DFT results

harmonic transition-state theory on rev-vdW-DF2 run on splitting of surface-bound SiBr2Cl into surface-bound SiBrCl and one bromine adatom on the molybdenum/silicon-terminated (110) face of tetragonal MoSi2 (remark: this method missed its lab check on barriers) finished: log10 of the forward rate constant in s⁻¹ (200 °C) = 10.0, log10 of the forward rate constant in s⁻¹ (300 °C) = 10.4, log10 of the forward rate constant in s⁻¹ (400 °C) = 10.8, log10 of the backward rate constant in s⁻¹ (300 °C, per site at unit coverages) = 9.9
harmonic transition-state theory on RPBE//rev-vdW-DF2 run on step in which adsorbed Cu(dmap)2 gives adsorbed Cu(CH3N(CH3)CH2C(CH3)O)(dmap) and adsorbed H on Al-terminated θ-CuAl2(001) precovered by 2.7 C2H5 per square nanometre, 1.83 nm² cell, dmap: 1-dimethylamino-2-propoxide (remark: the surface itself rearranges; an adsorbed state may be short-lived; may be too fast, as any rise to the separated fragments isn't counted; further bonds break past the saddle) finished: log10 of the forward rate constant in s⁻¹ (200 °C) = -0.1, log10 of the forward rate constant in s⁻¹ (300 °C) = 2.3, log10 of the forward rate constant in s⁻¹ (400 °C) = 4.0
harmonic transition-state theory on r2SCAN+rVV10//rev-vdW-DF2 run on reaction MoO2(acac)2* → MoO2(acac)* + acac* on Mo(110) precovered with 5.7 CH3 per nm², 1.75 nm² cell, acac: acetylacetonate (remark: the same calculation in rev-vdW-DF2 missed its lab check on clean surfaces' barriers; only an estimate, as no saddle converged; may be too fast, as any rise to the separated fragments isn't counted) finished: log10 of the forward rate constant in s⁻¹ (200 °C) = -3.8, log10 of the forward rate constant in s⁻¹ (300 °C) = -0.7, log10 of the forward rate constant in s⁻¹ (400 °C) = 1.4, log10 of the reaction probability per collision from the gas (300 °C, if the layer doesn't block it) = 0.0
harmonic transition-state theory on r2SCAN+rVV10//rev-vdW-DF2 run on the reaction RhCl(PF3)2* → Rh(PF3)2* + Cl* on Rh(211) precovered with 7.3 CO per nm², 1.78 nm² cell (remark: the same calculation in rev-vdW-DF2 missed its lab check on clean surfaces' barriers; it may split as it lands; the slab's lower magnetic state isn't used; may be too fast, as any rise to the separated fragments isn't counted) finished: log10 of the forward rate constant in s⁻¹ (200 °C) = 10.7, log10 of the forward rate constant in s⁻¹ (300 °C) = 11.0, log10 of the forward rate constant in s⁻¹ (400 °C) = 11.2
harmonic transition-state theory on optB88-vdW//rev-vdW-DF2 run on reaction TiCpCl3* → Ti(cyclo[CCHCHCHCH])Cl3* + H* on Al-terminated Al3Ti(110) precovered with 8.6 Cl per nm², 1.4 nm² cell (remark: the same calculation in rev-vdW-DF2 missed its lab check on clean surfaces' barriers; the surface itself rearranges; an adsorbed state may be short-lived; the layer rearranges into a higher form than its reference, and a lower one may exist; may include a further rebuilding of the surface; the layer is metastable; may be too fast, as any rise to the separated fragments isn't counted) finished: log10 of the forward rate constant in s⁻¹ (200 °C) = -9.2, log10 of the forward rate constant in s⁻¹ (300 °C) = -5.5, log10 of the forward rate constant in s⁻¹ (400 °C) = -2.8
harmonic transition-state theory on r2SCAN+rVV10//rev-vdW-DF2 run on the reaction SiH2I2* → SiHI2* + H* on Si-terminated tetragonal WSi2(112) precovered with 12.9 O per nm², 1.24 nm² cell (remark: the same calculation in rev-vdW-DF2 missed its lab check on clean surfaces' barriers; the surface itself rearranges; it may split as it lands; may include a further rebuilding of the surface) finished: log10 of the forward rate constant in s⁻¹ (200 °C) = -0.7, log10 of the forward rate constant in s⁻¹ (300 °C) = 1.6, log10 of the forward rate constant in s⁻¹ (400 °C) = 3.3
harmonic transition-state theory on RPBE//rev-vdW-DF2 run on the reaction Si2Cl6* → 2 SiCl3* on Si-terminated CoSi2(111) precovered with 5.4 Co per nm², 1.12 nm² cell (remark: the path may rise further; only an estimate, as no saddle converged; may be too fast, as any rise to the separated fragments isn't counted; the reactant is unbound in this method, so this means little) finished: log10 of the forward rate constant in s⁻¹ (200 °C) = 11.2, log10 of the forward rate constant in s⁻¹ (300 °C) = 11.4, log10 of the forward rate constant in s⁻¹ (400 °C) = 11.5
harmonic transition-state theory on RPBE//rev-vdW-DF2 run on dissociation of adsorbed Ti(C6H6)2 into adsorbed Ti(C6H6) and C6H6 on the Si-terminated (111) surface of C54 TiSi2 carrying 5.5 I atoms per nm², 1.82 nm² cell (remark: DFT didn't follow the whole path; may be too fast, as any rise to the separated fragments isn't counted; the reactant is unbound in this method, so this means little) finished: log10 of the forward rate constant in s⁻¹ (200 °C) = 11.3, log10 of the forward rate constant in s⁻¹ (300 °C) = 11.6, log10 of the forward rate constant in s⁻¹ (400 °C) = 11.8
harmonic transition-state theory on optB88-vdW//rev-vdW-DF2 run on *CH3CH2OH → *CH3CH2O + *H on CO*-precovered Ir(111), 7.8 CO* nm⁻², 1.03 nm² cell (remark: the same calculation in rev-vdW-DF2 missed its lab check on clean surfaces' barriers; the layer rearranges into a higher form than its reference, and a lower one may exist) finished: log10 of the forward rate constant in s⁻¹ (200 °C) = 6.0, log10 of the forward rate constant in s⁻¹ (300 °C) = 7.1, log10 of the forward rate constant in s⁻¹ (400 °C) = 7.9, log10 of the backward rate constant in s⁻¹ (300 °C, per site at unit coverages) = 8.4
harmonic transition-state theory on r2SCAN+rVV10//rev-vdW-DF2 run on surface reaction SiH(CH3)3_ads → Si(CH3)3_ads + H_ads on single-crystal Ni(111) (remark: the same calculation in rev-vdW-DF2 missed its lab check on barriers; the path may rise further; it probably has a faster way to split; only an estimate, as no saddle converged) finished: log10 of the forward rate constant in s⁻¹ (200 °C) = 9.8, log10 of the forward rate constant in s⁻¹ (300 °C) = 10.1, log10 of the forward rate constant in s⁻¹ (400 °C) = 10.4, log10 of the backward rate constant in s⁻¹ (300 °C, per site at unit coverages) = 1.4, log10 of the reaction probability per collision from the gas (300 °C) = -0.9
harmonic transition-state theory on optB88-vdW//rev-vdW-DF2 run on reaction Ni(CH2CHCH2)2* + H* → Ni(CH2CHCH2)* + CH3CHCH2* on Si-terminated NiSi2(111) precovered with 7.8 H per nm², 1.15 nm² cell (remark: the same calculation in rev-vdW-DF2 missed its lab check on clean surfaces' barriers; the layer rearranges into a higher form than its reference, and a lower one may exist; the barrier may be too low, as DFT didn't follow the whole path; DFT didn't follow the whole path; may be too fast, as any rise to the separated fragments isn't counted) finished: log10 of the forward rate constant in s⁻¹ (200 °C, per site at unit coverages) = 9.5, log10 of the forward rate constant in s⁻¹ (300 °C, per site at unit coverages) = 10.4, log10 of the forward rate constant in s⁻¹ (400 °C, per site at unit coverages) = 11.0
harmonic transition-state theory on rev-vdW-DF2 run on the reaction SiFI3* → SiI3* + F* on Si-terminated Mo5Si3(110) (remark: this method missed its lab check on barriers; the path may rise further; only an estimate, as no saddle converged; further bonds break past the saddle) finished: log10 of the forward rate constant in s⁻¹ (200 °C) = 12.0, log10 of the forward rate constant in s⁻¹ (300 °C) = 12.0, log10 of the forward rate constant in s⁻¹ (400 °C) = 12.1, log10 of the backward rate constant in s⁻¹ (300 °C, per site at unit coverages) = 1.8, log10 of the reaction probability per collision from the gas (300 °C) = 0.0
harmonic transition-state theory on rev-vdW-DF2 run on the reaction Co(tmeda)Cl2* → Co(tmeda)Cl* + Cl* on Co(0001), tmeda: tetramethylethylenediamine (remark: this method missed its lab check on barriers; a bond is so stretched that an adsorbate may be little more than its pieces; the path may not begin at the reactant's pose; it probably has a faster way to split; no saddle was found on the path; further bonds break past the saddle) finished: log10 of the forward rate constant in s⁻¹ (200 °C) = 12.3, log10 of the forward rate constant in s⁻¹ (300 °C) = 12.6, log10 of the forward rate constant in s⁻¹ (400 °C) = 12.8
harmonic transition-state theory on rev-vdW-DF2 run on the reaction RhCl(CO)2* → Rh(CO)2* + Cl* on Al/Rh-terminated RhAl(110) precovered with 11.9 H per nm², 1.01 nm² cell (remark: this method missed its lab check on clean surfaces' barriers; the barrier may be too high, as the path starts above the reactants' lowest state; the saddle has no imaginary mode on a rigid slab; may be too fast, as any rise to the separated fragments isn't counted) finished: log10 of the forward rate constant in s⁻¹ (200 °C) = 6.5, log10 of the forward rate constant in s⁻¹ (300 °C) = 7.7, log10 of the forward rate constant in s⁻¹ (400 °C) = 8.6, log10 of the reaction probability per collision from the gas (300 °C, if the layer doesn't block it) = 0.0
harmonic transition-state theory on rev-vdW-DF2 run on CH3CHC* dissociation to CH2CHC* + H* on the Ti5Si3(0001) surface exposing both Si and Ti (remark: this method missed its lab check on barriers; the program warned about an electronic state; the barrier may be too low, as DFT didn't follow the whole path) finished: log10 of the forward rate constant in s⁻¹ (200 °C) = 7.5, log10 of the forward rate constant in s⁻¹ (300 °C) = 8.5, log10 of the forward rate constant in s⁻¹ (400 °C) = 9.2, log10 of the backward rate constant in s⁻¹ (300 °C, per site at unit coverages) = -0.6
harmonic transition-state theory on optB88-vdW//rev-vdW-DF2 run on *CH3CH2OH → *CH3CHOH + *H on C2H5*-precovered Ru(0001), 4.9 C2H5* nm⁻², 1.02 nm² cell (remark: the same calculation in rev-vdW-DF2 missed its lab check on clean surfaces' barriers; the layer has a lower arrangement that the search missed; the barrier may be too high, as the path starts above the reactants' lowest state; the search may have missed a lower arrangement of the layer) finished: log10 of the forward rate constant in s⁻¹ (200 °C) = 1.9, log10 of the forward rate constant in s⁻¹ (300 °C) = 3.8, log10 of the forward rate constant in s⁻¹ (400 °C) = 5.1, log10 of the backward rate constant in s⁻¹ (300 °C, per site at unit coverages) = 6.6, log10 of the reaction probability per collision from the gas (300 °C, if the layer doesn't block it) = -7.6